Calculated properties

formula, space group, case, theory, remark, result
4H-SiC, P63mc, "Be on Si's site next to Ti on Si's site, 4H polytype, charge 0, spin 1, on the hexagonal site of Si and the quasi-cubic site of Si, about Cs symmetry, nucleus: Ti with 4 C at 1.99 to 2.06 Å, part of the defect, 4.33 Å from the atom with the most spin", DD-PBE0 on HSE06 geometries, "transition-metal guests' couplings missed their lab check; much of the isotropic part may be the PAW potential's error; the orbital term is left out, and may be large", isotropic ⁴⁷Ti hyperfine coupling a -2.89 MHz
monoclinic HfO2, P21/c, "Lu on Hf's site next to Ti on Hf's site, charge +1, spin 1, about C1 symmetry, nucleus: Ti with 7 O at 1.82 to 2.22 Å, part of the defect, 2.08 Å from the atom with the most spin", DD-PBE0 on HSE06 geometries, "transition-metal guests' couplings missed their lab check; much of the isotropic part may be the PAW potential's error; the orbital term is left out, and may be large", isotropic ⁴⁷Ti hyperfine coupling a 1.67 MHz
wurtzite AlN, P63mc, "Ti(Al)–Zn(Al) complex, charge +1, spin 1/2, about Cs symmetry, nucleus: Ti with 4 N at 1.89 to 1.93 Å, part of the defect, 4.95 Å from the atom with the most spin", HSE06 hybrid DFT, transition-metal guests' couplings missed their lab check, isotropic ⁴⁷Ti hyperfine coupling a -2.10 MHz; axial ⁴⁷Ti hyperfine coupling b (A∥ = a + 2b) -0.20 MHz
rutile TiO2, -, "Ru(Ti), charge +3, spin 1/2, about Cs symmetry, nucleus: Ti with 6 O at 1.88 to 2.14 Å, 3.68 Å from the atom with the most spin, mean of 4 alike", r²SCAN on HSE06 geometries, hardly checked against measurements for such a metal; in a test radical the isotropic part was over 25% off the all-electron value, isotropic ⁴⁷Ti hyperfine coupling a -2.22 MHz; axial ⁴⁷Ti hyperfine coupling b (A∥ = a + 2b) -0.31 MHz
m-ZrO2, -, "Ti(Zr)–O(i) complex, charge -1, spin 1/2, about C1 symmetry, nucleus: Ti with 7 O at 1.84 to 2.61 Å, part of the defect, 3.64 Å from the atom with the most spin", r²SCAN on HSE06 geometries, transition-metal guests' couplings missed their lab check; this charge is never the stable one; in a test radical the isotropic part was over 25% off the all-electron value, isotropic ⁴⁷Ti hyperfine coupling a -0.17 MHz; axial ⁴⁷Ti hyperfine coupling b (A∥ = a + 2b) -0.07 MHz